When a Zn atom (bonded to 5 O; 3.50 Å from the defect) at an O vacancy (charge +2; the missing O was bonded to 1 In, 1 Ga and 2 Zn; nearest metals Zn at 2.2 Å, Ga at 2.3 Å, Zn at 2.4 Å, In at 2.6 Å and Zn at 3.4 Å) in non-crystalline In–Ga–Zn oxide with [In]:[Ga]:[Zn] = 2:1:3 is calculated with LAK on r2SCAN geometries (remark: such values missed their lab check; a learned potential made the glass), the quadrupole coupling C_Q of ⁶⁷Zn is 15.9 MHz.
We ran HSE06 on r2SCAN geometries on a Zn atom (bonded to 4 O; 3.69 Å from the defect) at interstitial H (charge -1; as H on metal; nearest metals Ga at 1.5 Å, Ga at 2.6 Å, Zn at 2.9 Å, Zn at 3.0 Å and Ga at 3.1 Å) in amorphous Ga-Zn oxide (Ga:Zn = 1:2) (remark: such values missed their lab check; a learned potential made the glass; usually not the lowest form at this charge; includes a lasting rearrangement of the glass; the sign means little, as η is near 1) and found that its quadrupole coupling C_Q of ⁶⁷Zn is -17.4 MHz.
We ran HSE06 on r2SCAN geometries on a Zn atom (with a share of the trapped electrons; neighbours O at 2.02, 2.03 and 2.05 Å; nearest metal Zn at 2.43 Å; 2.4 Å from the defect) at an O vacancy (charge 0; the missing O was bonded to 1 Ga and 3 Zn; nearest metals Zn at 1.5 Å, Ga at 2.2 Å, Zn at 2.4 Å, Zn at 2.6 Å and Ga at 3.1 Å) in non-crystalline In–Ga–Zn oxide with [In]:[Ga]:[Zn] = 1:3:6 (remark: such values missed their lab check; a learned potential made the glass; it may ionize in a larger cell) and found that its quadrupole coupling C_Q of ⁶⁷Zn is 16.6 MHz and its field-gradient asymmetry η is 0.84.
When a Zn atom (neighbours O at 1.87, 1.87 and 1.99 Å; nearest metal Zn at 2.86 Å; 2.24 Å from the defect) at an O vacancy (charge +2; the missing O was bonded to 1 In, 2 Ga and 1 Zn; nearest metals In at 1.9 Å, Ga at 2.2 Å, Zn at 2.2 Å, Ga at 2.3 Å and Zn at 2.9 Å) in amorphous In-Ga-Zn oxide (In:Ga:Zn = 2:1:1) is calculated with HSE06 on r2SCAN geometries (remark: such values missed their lab check; a learned potential made the glass), the quadrupole coupling C_Q of ⁶⁷Zn is 48.3 MHz and the field-gradient asymmetry η is 0.77.
We ran r²SCAN on a Zn atom (neighbours O at 1.84, 1.93, 1.94 and 2.10 Å; nearest metal Ga at 2.89 Å; 2.39 Å from the defect) at an O vacancy (charge +2; the missing O was bonded to 1 In, 1 Ga and 1 Zn; nearest metals In at 2.1 Å, Ga at 2.1 Å, Zn at 2.4 Å, In at 3.2 Å and Ga at 3.3 Å) in amorphous In-Ga-Zn oxide (In:Ga:Zn = 3:1:1) (remark: such values missed their lab check; a learned potential made the glass; the sign means little, as η is near 1) and found that its quadrupole coupling C_Q of ⁶⁷Zn is 29.3 MHz and its field-gradient asymmetry η is 0.97.
We ran HSE06 on r2SCAN geometries on a Zn atom (bonded to 4 O; 3.98 Å from the defect) at interstitial H (charge -1; as H on metal; nearest metals Zn at 1.7 Å, Zn at 1.7 Å, Zn at 2.8 Å, Zn at 3.1 Å and Ga at 3.2 Å) in amorphous oxide of Ga and Zn in the atomic ratio 1:1 (remark: such values missed their lab check; a learned potential made the glass; usually not the lowest form at this charge; the sign means little, as η is near 1) and found that its quadrupole coupling C_Q of ⁶⁷Zn is 18.2 MHz.
When a Zn atom (bonded to 4 O at 1.94 to 2.05 Å) (the higher in coupling of 2 such) in amorphous oxide of In and Zn in the atomic ratio 1:5 (defect-free, melt-quenched sample 3) is calculated with HSE06 on r2SCAN geometries (remark: such values missed their lab check; a learned potential made the glass), the quadrupole coupling C_Q of ⁶⁷Zn is 17.1 MHz.
We ran r²SCAN on a Zn atom (bonded to 4 O; 3.54 Å from the defect) at an O vacancy holding one H (charge -1; as H on metal; the missing O was bonded to 1 In, 1 Ga and 1 Zn; nearest metals Ga at 1.8 Å, Zn at 1.9 Å, Zn at 2.5 Å, In at 2.7 Å and Ga at 3.6 Å) in non-crystalline In–Ga–Zn oxide with [In]:[Ga]:[Zn] = 2:1:2 (remark: such values missed their lab check; a learned potential made the glass; it may ionize in a larger cell; metals trap two of the electrons, and in HSE06 such forms are almost never as stable as charge +1) and found that its quadrupole coupling C_Q of ⁶⁷Zn is 25.5 MHz and its field-gradient asymmetry η is 0.59.
When a Zn atom (bonded to 4 O; 2.52 Å from the defect) at interstitial H (charge -1; as a hydroxyl; nearest metals Zn at 2.5 Å, Ga at 2.5 Å, Zn at 2.6 Å, Ga at 2.7 Å and Zn at 2.8 Å) in non-crystalline In–Ga–Zn oxide with [In]:[Ga]:[Zn] = 1:1:2 is calculated with HSE06 on r2SCAN geometries (remark: such values missed their lab check; a learned potential made the glass; metals trap two of the electrons, and in HSE06 such forms are almost never as stable as charge +1; includes a lasting rearrangement of the glass), the quadrupole coupling C_Q of ⁶⁷Zn is 12.5 MHz.
When a Zn atom (bonded to 3 O and 1 H; to 4 O without the defect; 1.72 Å from the defect) at an O vacancy holding one H (charge -1; as H on metal; the missing O was bonded to 2 Ga and 1 Zn; nearest metals Ga at 1.4 Å, Ga at 1.6 Å, Zn at 1.7 Å, Zn at 3.2 Å and Zn at 3.3 Å) in amorphous Ga-Zn oxide (Ga:Zn = 1:5) is calculated with HSE06 on r2SCAN geometries (remark: such values missed their lab check; a learned potential made the glass; it may ionize in a larger cell; metals trap two of the electrons, and in HSE06 such forms are almost never as stable as charge +1), the quadrupole coupling C_Q of ⁶⁷Zn is 21.9 MHz.
When a Zn atom (bonded to 5 O at 1.95 to 2.29 Å) in non-crystalline In–Ga–Zn oxide with [In]:[Ga]:[Zn] = 5:1:6 (defect-free, melt-quenched sample 7) is calculated with r²SCAN (remark: such values missed their lab check; a learned potential made the glass), the quadrupole coupling C_Q of ⁶⁷Zn is -26.6 MHz and the field-gradient asymmetry η is 0.78.
We ran r²SCAN on a Zn atom (bonded to 4 O; 2.45 Å from the defect) at an O vacancy with one H 4.3 Å away (charge +1; as H on metal; the missing O was bonded to 3 Ga and 1 Zn; the metals nearest to the vacant site are Ga at 2.1 Å, Zn at 2.2 Å, Ga at 2.4 Å, Ga at 2.5 Å and Ga at 3.1 Å) in amorphous InGaZnO4 of low density (5.53 g/cm³) (remark: such values missed their lab check; a learned potential made the glass; the structure isn't a minimum in HSE06) and found that its quadrupole coupling C_Q of ⁶⁷Zn is 20.4 MHz and its field-gradient asymmetry η is 0.26.